Simulation summary

PBE run on BaMgBiCl (P4/nmm) finished: density of states within about 0.2 eV of the Fermi level = 0.269 states/eV per atom
SevenNet-l3i5 (machine-learned potential) run on LuYZrTa (Pmm2), -1.5% biaxial strain in the (001) plane finished: energy relative to the unstrained cell = 4.501 meV/atom, mean in-plane stress, positive in tension = -1.938 GPa